## silicon (Si), Si–Al complex (Si_{i}–Al_{Si}), M_tot = 1 μ_B at q = +2, M_tot = 0 μ_B at q = +1
HSE06 results
remark: it has rearranged away from the named sites; such values missed their lab check
emission width at 0 K (electron capture at charge +2): 0.04 eV
emission width at 0 K (hole capture at charge +1): 0.05 eV

## Pca2₁ HfO2 with an uncompensated oxygen-vacancy concentration of 3.12% of the O sublattice, pseudomorphic to the polar phase's (001) plane biaxially strained by -2%, adopting its own minimum-energy orientation, Hf32O62 cell
r2SCAN+rVV10 results
volume per cation site: 33.01 Å³
mean in-plane stress (positive if tensile): 0.2 GPa

## the aqueous oxidation of the Si-Si bond of Si(OH)3-SiH2PH2 (a cluster model of phosphorus-doped silicon) by H2O2, 3 further explicit waters, etchant at 1 mol/L, multistep oxidation
r2SCAN-D4/SMD//B3LYP-D4 results
remark: this method missed its lab check; in ωB97M-V/SMD it lies below a neighboring minimum, so is no barrier from that side
Gibbs energy of the second transition state relative to the separated reactants (H transfer, 25 °C): 48.6 kJ/mol

## (100)-oriented HfF4 surface, ligand transfer F* + BCl3 → Cl* + BFCl2, which hands Cl to a top Hf atom (originally bonded to 6 F), surface area of 1.52 nm² per cell
rev-vdW-DF2//r2SCAN+rVV10 results
remark: r2SCAN+rVV10 missed its lab check on barriers; a more strongly bound state lies off this path
overall barrier (largest rise from any state to a later one, desorption included): 0.25 eV

## amorphous Ga-Zn-O with Ga:Zn = 5:1, O atom (bonded to 2 Ga and 1 Zn; 3.48 Å from the defect) at interstitial H (charge -1; as H on metal; nearest metals Ga at 1.6 Å, Ga at 1.6 Å, Ga at 2.9 Å, Ga at 3.0 Å and Ga at 3.3 Å)
r2SCAN results
remark: such values missed their lab check; a learned potential made the glass; usually not the lowest form at this charge
quadrupole coupling C_Q of ¹⁷O: 6.15 MHz
field-gradient asymmetry η: 0.47

## Cl on O's site in amorphous In-Ga-Zn oxide (In:Ga:Zn = 3:2:1)
HSE06 results
remark: a learned potential made the glass; not checked against measurements; some of its traps are shallow in r2SCAN, and may ionise in a larger cell
standard deviation over sites of the transition level (+1/-1): 0.28 eV

## a single Co adatom on Cu(111) with Ag in a quarter of its top layer
r2SCAN+rVV10 results
remark: this method missed its lab check on metal adatoms; the added element's arrangement is assumed
adsorption energy from the free atom (negative if bound): -3.316 eV

## tungsten mononitride (WN) [Pm-3m, cubic], migration of the Re interstitial
r2SCAN results
Bader charge of Re (at the transition state): 0.83 e
magnetic moment of Re (at the transition state): 0 μB
relaxation volume (at the transition state): 12.8 Å³
shortest Re-N distance (at the transition state): 2.10 Å
shortest Re-W distance (at the transition state): 2.66 Å

## initially bare Mo(110), then modified (added H: 10.7 per nm²), recoil ejection of H from the surface, kick along the outward normal to the H atom, which has 3 H-Mo bonds to the surface and is outermost, 0.84 nm² cell at 0 K
r2SCAN results
mean length of its H-Mo bonds to the surface (before the kick): 1.99 Å
Bader charge of the kicked H (before the kick): -0.42 e
mean Bader charge of the Mo bonded to it (before the kick): 0.27 e

## gas-phase protolysis Pt(CH3)3Cp + HBr → Pt(CH3)3Br + CpH
r2SCAN-D4//ωB97X-D3(BJ) results
remark: the same calculation in ωB97M-V missed its lab check on activation energies
activation enthalpy at 298 K (from separated reactants, singlet path): 50.0 kJ/mol

## diffusion of the pair of substitutional Al and a vacancy on Si sites along the Σ11 (113)[1-10] symmetric tilt grain boundary in fluorite CoSi2
RPBE results
remark: not checked against measurements; a lower path may exist
migration barrier (along [1-10]): 2.15 eV
migration barrier (along [33-2]): 2.37 eV
migration barrier in the easiest direction minus the bulk's: 0.40 eV
migration barrier in the easiest direction minus the bulk's, plus the segregation energy: -1.59 eV

## H3PO4-induced splitting of Si(OSiH3)2(OH)-OH (SiO2 model cluster) at its Si–O bond with H3O⁺ as co-reactant under aqueous conditions, extra explicit H2O: 3, etchant: 1 mol/L, preassociated, mechanism: associative
ωB97M-V/C-PCM//B3LYP-D4 results
remark: this method missed its lab check
Gibbs energy of the reactant complex relative to the separated reactants (25 °C): 41.5 kJ/mol
Gibbs energy of the first transition state relative to the separated reactants (Si-O forms, 25 °C): 65.5 kJ/mol
Gibbs energy of the first intermediate relative to the separated reactants (adduct, 25 °C): 49.9 kJ/mol
Gibbs energy of the second intermediate relative to the separated reactants (adduct, 25 °C): 66.5 kJ/mol
Gibbs energy of the second transition state relative to the separated reactants (Si-O breaks, 25 °C): 66.5 kJ/mol
Gibbs energy of the product complex relative to the separated reactants (25 °C): 27.6 kJ/mol